Calculated properties

At the PBEsol on r2SCAN geometries level, the recoil ejection of S from the surface of clean Mo(110) surface after addition of 1.2 S/nm² (S recoil perpendicular to and away from the surface, outermost site, 4 S–Mo surface bonds, cell area 0.84 nm², 0 K) (remark: the same calculation in r2SCAN missed its lab check on differences between elements' cohesive energies) shows a rigid dissociation energy for loss of neutral S (no atoms relaxed) of 6.77 eV. At the r2SCAN on r2SCAN+rVV10 geometries level, a surface Cu atom (bonded to 9 Cu, and to C of the adsorbate; 0.1 Å above the adsorbate-free surface's top heavy atom; one of 6 alike) beside the adsorbed product of the step Co(C5H5)(CO)* → Co(C5H5)* + CO* (earlier: CoCp(CO)2 dissociates at its bond to CO) on adsorbate-free Cu(111) (1.14 nm⁻² coverage) (remark: may be in another magnetic state; the product may have lower forms) shows a Bader charge on Cu in the ground state of 0.11 e, a Bader charge of Cu with the core hole (hole charge included) of 0.57 e and an initial-state Cu 2p3/2 CLS range over like atoms (max − min) of 0.10 eV. According to GGA-PBEsol, Pt2Si [I4/mmm] (in tension along [001], other stresses relaxed) (remark: not checked against measurements; in r2SCAN an instability sets in before the peak) has an engineering tensile strain at peak stress of 42.5 %. According to DD-PBE0, Cl on O's site in amorphous InGaZnO4 (at an O site originally bonded to Zn at 1.91 Å, In at 2.16 Å, In at 2.16 Å, In at 2.29 Å) (remark: a learned potential made the glass; not checked against measurements; one site in one model) has a Fermi level, counted upwards from the conduction band minimum, at which the ion takes two electrons and parts into a neutral O vacancy and a distant ion (charge +1) of 0.09 eV. According to B3LYP-D4/C-PCM, the second intermediate in the aqueous cleavage of the Si-B bond of SiF3-BH3⁻ (a cluster model of boron-doped silicon) by HF2⁻ (3 further explicit waters, etchant at 1 mol/L, associative path; at this point: adduct) (remark: continuum solvation is poor at so high a charge) has an interatomic distance r(Si-B) for the bond to the departing group of 2.152 angstrom. At the PBEsol ΔSCF on r2SCAN+rVV10 geometries level, a surface Ti atom (bonded to 4 O, and to 2 F of the adsorbate; 1.2 Å below the adsorbate-free surface's top heavy atom; Ti-O 1.82 to 2.00 Å, Ti-adsorbate F 1.87 to 2.13 Å) beside reacted MoF6 (split into F4MoO (with O from the slab, on O and Ti) and 2 × F (on Ti)) on bare rutile TiO2(110) (coverage 0.87 per nm²) (remark: its lab check passed, but had no case like this; other products may be lower; less sure, as electrons probably drifted into a level that the hole pulls down; less sure for a transition metal in a compound) shows a Ti 2p3/2 relative binding energy (substrate line set to zero) of 0.46 eV. According to r²SCAN, a Zn atom (bonded to 4 O; 3.67 Å from the defect) at an O vacancy holding one H (charge -1; as H on metal; the missing O was bonded to 4 In; nearest metals In at 1.7 Å, In at 2.4 Å, In at 2.4 Å, In at 2.8 Å and Zn at 3.4 Å) in amorphous In-Zn mixed oxide with a molar In-to-Zn ratio of 5:1 (remark: such values missed their lab check; a learned potential made the glass; metals trap two of the electrons, and in HSE06 such forms are almost never as stable as charge +1) has a ⁶⁷Zn NQCC (C_Q) of -24.2 MHz and a quadrupolar asymmetry parameter ηQ of 0.84. At the r²SCAN level, the B_Si–Si_N pair in β-Si₃N₄ (N site in a shell of 3 Si, mean radius 1.73 Å, charge states -1 and -2 with net moments of 1 μB and 0 μB respectively, the -2 state being metastable) (remark: one charge is never the lowest (negative U); the same atoms are lower as another defect; such energies were too low in their lab check) shows a vertical defect-to-conduction-band transition energy, initial charge -2 of 1.30 eV and an Eem^vert (h⁺ capture, initial q = -2) of 3.69 eV. According to r²SCAN, Sn_C in 3C-SiC (net charge: +3, number of unpaired electrons: 3) has an on-site IFC of Sn (isotropic) of 18.1 eV/Å². At the GGA-PBEsol level, the band of the O-H stretch of weakly hydrogen-bonded OH bonded to two Hf (one mode per cell) at the reacting site before the step O-H* + (O)2HfCl2* → (O)3HfCl* + HCl (earlier: HfCl4 binds at O-H and loses Cl as HCl, then the grafted group loses Cl as HCl to another O-H; one surface proton had also moved) on hydroxylated m-HfO₂(001) (7.6 μ-OH per nm²) (1.1 nm² per periodic cell) (remark: such values missed their lab check in r2SCAN+rVV10) shows a vibrational frequency in the harmonic approximation of 3610 cm⁻¹. At the CCSD(T)//ωB97X-D3(BJ) level, the gas-phase protolysis Sn(CH3)4 + CH3CH2OH → Sn(CH3CH2O)(CH3)3 + CH4 shows an enthalpy change of the reaction at 298 K of -56.2 kJ/mol. At the r2SCAN on HSE06 geometries level, W_Ga in zinc-blende GaAs (charge +1, spin 1, about Td symmetry, nucleus: As with 4 Ga at 2.45 to 2.46 Å, 4.72 Å from the atom with the most spin, mean of 12 alike) shows an arsenic-75 quadrupolar coupling constant CQ of -3.90 MHz and a spin-up minus spin-down electron count in the atom's Voronoi cell of 0.005 electrons.